DFT results

## amorphous InGaZnO4 with one O atom replaced by N, O site originally coordinated by Ga (2.02 Å) and three In (2.11, 2.16, 2.29 Å), EF at the CBM, referenced to ½N2 and ½O2
HISS results
remark: a learned potential made the glass; not checked against measurements, and a related check on crystals missed; one site in one model; includes a lasting rearrangement of the glass
formation energy (charge +1): 6.46 eV

## Si [Fd-3m], Si PKA, 4-fold coordinated by Si, 144 atoms in the cell, 0 K, knock-on direction ≈3° from [100] and 52° from an outward bond vector, Si atom 1.4 Å ahead and 1.9 Å off that line, one run with recoil energy 15.7 eV
r2SCAN molecular dynamics results
distance of the struck atom from its site (at 36.44 fs): 2.89 Å
distance of the struck atom from its site (at 57.27 fs): 3.70 Å
distance of the struck atom from its site (at 81.84 fs): 3.69 Å

## N2H4 adsorbed on Mo(110) precovered with 2.3 (Cp) per nm², 1.75 nm² cell
rev-vdW-DF2 results
remark: this method missed its lab check on clean surfaces; the clean surface's cell may differ in width
change in adsorption energy from the clean surface (positive if weaker): 0.46 eV

## Al7BN8 [Cm], substitutional Ta on the Al site (Ta_Al), ordered-alloy cell, site 4b, N coordination number 4, mean interatomic distance to these N atoms 1.90 Å
DD-RSH-CAM results
remark: spin-orbit coupling matters here, and is left out; less sure for a partly filled d or f shell
transition level above valence band (+2/+1): 3.84 eV
transition level below conduction band (+2/+1): 2.07 eV
transition level above valence band (+1/0): 4.11 eV
transition level below conduction band (+1/0): 1.81 eV
transition level above valence band (0/-1): 4.71 eV
transition level below conduction band (0/-1): 1.21 eV